1. Ti3Nb3C2N4 (space group Pm), V(N) (q = 0) defect (next to 5 Nb and 1 Ti), 24 atoms per supercell, pure elements as reference: PET-OMat-S (machine-learned potential) formation energy 1.66 eV
2. Ca3Sc3ZnS8 (calcium scandium zinc sulfide) (space group R-3m), Zn(Sc) (q = 0) defect, 60 atoms per supercell, pure elements as reference: PET-OMAD-S (machine-learned potential) formation energy 3.23 eV
3. intermetallic Mg2Y2Cu (space group C2/c), Cu(Y) (q = 0) defect, 30 atoms per supercell, pure elements as reference: AM05 (remark: doubtful: it includes the strain energy of another functional's geometry) formation energy 1.21 eV
4. Sc3Zr3MnAs2 (scandium zirconium manganese arsenide) (space group P31m), Mn(Sc) (q = 0) defect, 27 atoms per supercell, pure elements as reference: HSE (remark: doubtful: it includes the strain energy of another functional's geometry) formation energy -1.83 eV
5. KMgCuS2 (space group P2/c), neutral Mg vacancy, 40-atom cell, from the pure elements: MACE-MPA-0+D3(BJ) (machine-learned potential) formation energy 3.05 eV
6. La9AlSn2 (space group P4/mmm), neutral Al-on-La antisite (site 1 of 4), 24-atom cell, from the pure elements: PET-OMAD-S (machine-learned potential) formation energy -0.56 eV
7. Sc3Pd12Al (space group P4/mmm), neutral B interstitial, 32-atom cell, from the pure elements: SOGGA (remark: doubtful: it includes the strain energy of another functional's geometry) formation energy -1.73 eV
8. Pt5S3Se6Te (space group P3m1), V(Se) (q = 0) defect (site 5 of 6), 45 atoms per supercell, pure elements as reference: HSE06+D3(BJ) (remark: doubtful: it includes the strain energy of another functional's geometry) formation energy 2.54 eV